formula, symmetry, theory, result
Pr₂Fe₂O₃S₂, No. 139, r²SCAN shifted to the HSE06 gap, n(E ⊥ c) at 589 nm 2.44; refractive index at 589 nm for light polarized along c 2.21
Rb₃CuNi₂F₉, No. 12, r²SCAN+U, net magnetization 0.0 Bohr magnetons per atom
CsPdRu₂O₈, No. 12, r²SCAN shifted to the HSE06 gap, "b-axis refractive index at 589 nm 2.72; index of refraction at 589 nm along a principal axis tilted 20° from a 2.12; n (λ = 589 nm, E at 33° to c) 2.10"
MgHfPt2, Fm-3m, r²SCAN, CIELAB lightness L* 77; CIELAB a* 15; yellowness (b*) 28; C* 32
YHfP₂, No. 166, r²SCAN, EFG Vzz (P) -0.29 ×10²¹ V/m²; P-site field-gradient asymmetry parameter 0.00
UFeAl, No. 38, r²SCAN, density of states at the Fermi level with spin-orbit coupling 1.19 per eV per atom
Rb₂YF₅, No. 62, r²SCAN + spin-orbit coupling, SOC-induced valence-band spin splitting 0.00 meV; valence-band spin-splitting constant 0.00 eV Å; conduction-band spin splitting 0.00 meV; conduction-band spin-splitting coefficient α 0.00 eV Å
Ni₁₄CuAs, No. 38, r²SCAN, volume 11 Å^3/atom
Au₂Sb, No. 12, r²SCAN, unscreened Drude plasma energy 5.59 eV; smallest principal value of unscreened ħω_p 4.71 eV; position of the lowest plasmon resonance 10.49 eV; −ε1/ε2 at 633 nm 0.61; solar absorptance of an opaque sample 29 %; T_vis of a 10 nm film 20 %
Zr₆GaBi, No. 200, r²SCAN, reflectance (λ = 450 nm) 50 %; reflectance (λ = 550 nm) 57 %; reflectance (λ = 633 nm) 57 %; reflectance (λ = 650 nm) 57 %
Ce2HfSe5, Pnma, r²SCAN, Bader partial charge averaged over Ce sites 1.81 e; Bader partial charge averaged over Hf sites 2.10 e; Bader partial charge averaged over Se sites -1.14 e
ordered Hf₀.₂₅Zr₀.₇₅Fe, No. 123, r²SCAN, EFG Vzz (Hf) 4.93 ×10²¹ V/m²; Hf-site field-gradient asymmetry parameter 0.00; absolute value of the nuclear quadrupole coupling constant of hafnium 402 MHz; position of the highest-frequency peak in the hafnium NQR spectrum 86.1 MHz
MnVAsO₆, No. 163, r²SCAN+U, distance to the convex hull 67 meV per atom; density ρ 4.87 g/cc
Cs₂LiRhCl₆, No. 164, r²SCAN+rVV10, absolute value of the nuclear quadrupole coupling constant of lithium 0.035 MHz; position of the highest-frequency peak in the lithium NQR spectrum 0.018 MHz; EFG Vzz (Rh) 0.39 ×10²¹ V/m²; Rh-site field-gradient asymmetry parameter 0.00; EFG Vzz (Cl) 18.5 ×10²¹ V/m²; Cl-site field-gradient asymmetry parameter 0.13
Ca₂Rh₂Ge, No. 15, r²SCAN, real permittivity ε′ at 633 nm 1.4; ε2 at 633 nm 18
C₁₈H₁₀FeN₆Ni, No. 58, r²SCAN+rVV10, average atomic basin volume of iron from Bader analysis 7.6 Å³; average atomic basin volume of nickel from Bader analysis 12.6 Å³; average atomic basin volume of carbon from Bader analysis 11.7 Å³; average atomic basin volume of nitrogen from Bader analysis 15.5 Å³; average atomic basin volume of hydrogen from Bader analysis 6.5 Å³